Within r²SCAN, Sn3InAg4Au2 (Amm2) is found to have an average bond length from Sn to its 10 closest atoms of 3.206 Å.